Formula & Symmetry & Case & Theory & Result \\
\hline
VGaF3 & Pm-3m & biaxial ε∥ = +1%, (001) plane & HSE06 & total magnetic moment per atom 0.00 Bohr magnetons per atom \\
BiAs7Se12 & Pm & - & r²SCAN+D3(BJ) & formation energy from the elements -0.13 eV per atom \\